r2SCAN with spin–orbit coupling + Boltzmann transport with a constant relaxation time run on intermetallic YGa6 in P4/nbm, #125, r2SCAN-relaxed structure (remark: the same calculation in r2SCAN missed its lab check on Hall coefficients for a constant mean free path; so anisotropic that a polycrystal's value can lie far from the mean) finished: ordinary weak-field Hall coefficient at 295 K (negative if electron-like) (field along a) = -4.47 ×10⁻¹⁰ m³/C, ordinary weak-field Hall coefficient at 295 K (negative if electron-like) (field along c) = 0.489 ×10⁻¹⁰ m³/C, ordinary weak-field Hall coefficient at 295 K (negative if electron-like) (averaged over directions) = -2.82 ×10⁻¹⁰ m³/C
RPBE at r2SCAN's lattice run on α-gallium mononitride, As-on-N substitution adjacent to a P-on-N substitution, defect charge +2, C1 point symmetry finished: mean distance from P to 3 Ga neighbours (for the defect's P) = 2.255 Å